Calculated properties

Q: What does HSE06 give for Sr7Ge2Te2S7 (P3m1)?
A: The calculated min. direct gap is 1.09 eV.

Task: estimate the HSE06 result for Li<sub>2</sub>BaSrBi<sub>2</sub> (P-6m2).
Answer: calculated min. direct gap 1.16 eV

Q: What does rev-vdW-DF2 give for K5Sn2Bi2H3 (P3m1)?
A: The calculated min. direct gap is 0.35 eV.

Task: estimate the r2SCAN result for lanthanum oxyselenide (La<sub>2</sub>O<sub>2</sub>Se) (P-3m1).
Answer: calculated min. direct gap 2.90 eV

Q: What does HSE06 give for LaAsTe (Pnma)?
A: The calculated min. direct gap is 0.46 eV and the calculated band gap with SOC is 0.38 eV.

Task: estimate the r2SCAN+rVV10 result for LiBr<sub>3</sub>·H<sub>2</sub>O (Cm).
Answer: calculated min. direct gap 2.12 eV

Q: What does r2SCAN give for Na<sub>2</sub>Zn<sub>2</sub>AsP (P-6m2)?
A: The calculated min. direct gap is 1.20 eV.

Q: What does HSE06 give for barium disulfide (BaS<sub>2</sub>) (C2/c)?
A: The calculated min. direct gap is 2.75 eV.

Q: What does HSE06 give for Ca<sub>2</sub>Te<sub>3</sub>O<sub>8</sub> (C2/c)?
A: The calculated min. direct gap is 5.01 eV, the calculated band gap with SOC is 4.98 eV, the ρ is 4.01 g cm⁻³ and the decomposition energy ΔE<sub>d</sub> (compound minus competing phases) is 4 meV atom⁻¹.

Task: estimate the HSE06 result for Li<sub>4</sub>Zn<sub>3</sub>BeN<sub>4</sub> (P-43m).
Answer: calculated min. direct gap 2.84 eV, ρ 4.52 g cm⁻³ and decomposition energy ΔE<sub>d</sub> (compound minus competing phases) 72 meV atom⁻¹

In the lab, TlGaS2 (monoclinic, C2/c) shows a smallest direct gap of 2.62 eV (single crystal, low temperature, exciton peak plus estimated exciton binding energy, exciton absorption).
Q: What does HSE06 give for thallium gallium disulfide (TlGaS<sub>2</sub>) (C2/c)?
A: The calculated min. direct gap is 2.82 eV, the ρ is 5.12 g cm⁻³ and the decomposition energy ΔE<sub>d</sub> (compound minus competing phases) is 31 meV atom⁻¹.

Q: What does HSE06+D3 give for Pd2OBr2 (I41/amd)?
A: The calculated min. direct gap is 2.19 eV, the ρ is 6.41 g cm⁻³ and the decomposition energy ΔE<sub>d</sub> (compound minus competing phases) is 43 meV atom⁻¹.